Computed values

NiPO3 (C2/m, No. 12), sheet, number of layers: 2
functional: rev-vdW-DF2
remark: not the ground state
net spin moment: 0.4 Bohr magnetons per atom